Crystal	Space group	Theory	Remark	Maximum zone-center phonon frequency (no LO-TO splitting) [1/cm]
MgZn₃SSe₃	P3m1	GGA-PBEsol	without LO-TO splitting	334